{"compound": "P21/c monoclinic phase of ZrO₂ with Nd dopants at 6.25% of cation sites and charge-neutralizing O vacancies at 1.56% of sites", "system": "fully relaxed, single Zr₃₀Nd₂O₆₃ SQS", "method": "LDA", "remark": "not checked against measurements", "mean high-frequency relative permittivity": 5.25}